Calculated properties

Calculations on the reaction Et* + H* → C2H6 (ligand's removal by adsorbed hydrogen; following C2H6 → Et* + H*) on uncovered Al(111) surface (1.10 nm² surface cell) with r2SCAN+rVV10 yield a H-C distance at the transition state (a bond that the reaction forms) of 1.62 Å, a H-Al distance at the transition state (a bond that the reaction breaks, shorter of two) of 1.97 Å, a H-Al distance at the transition state (a bond that the reaction breaks, longer of two) of 2.51 Å, a C-Al distance at the transition state (a bond that the reaction breaks) of 2.23 Å and a lower bound on the transition state's imaginary frequency of 1249 cm-1.
With ωB97X-D3(BJ), we obtain for the gas-phase protolysis Rh(MeCp)(chd) + CH3OH → Rh(CH3O)(chd) + MeCpH (MeCpH: 1-methylcyclopentadiene, chd: 1,3-cyclohexadiene) a Rh-O distance (new bond in the first product) of 1.89 Å, a Rh-O Mayer bond order (new bond in the first product) of 0.70, a Hirshfeld charge on the Rh in the first product of 0.37 e, a H-C distance (new bond in the second product) of 1.11 Å and a H-C Mayer bond order (new bond in the second product) of 0.92.
With ωB97M-V/SMD//B3LYP-D4 with no outer waters and a literature proton hydration energy, we obtain for the aqueous equilibrium [Sr(C2H6O7P2)(H2O)5] + 2 H2O ⇌ [Sr(C2H5O7P2)(H2O)7]⁻ + H⁺ (ligand, in any protonation state: 1-hydroxyethane-1,1-diphosphonate) (remark: this method missed its lab check; the method's mean absolute error on like measurements is 4.1 log units) a pKa at 25 °C of 10.6 and a standard Gibbs energy of reaction at 25 °C of 60.6 kJ/mol.
Calculations on a shorted capacitor of wurtzite Al0.67Sc0.33N (0001) on Ti-ended TiN(111) and under W(110) (8 cation planes thick, ordered alloy with zigzag chains of the rarer cation, rock-salt TiN and bcc W strained to fit the film, abrupt single-domain model, polarized toward the top interface) with r2SCAN+rVV10 (remark: not checked against measurements; the bottom electrode is strained by up to 5.6%) yield an out-of-plane electric field in the film (negative if it opposes the polarization) of 4.7 MV/cm.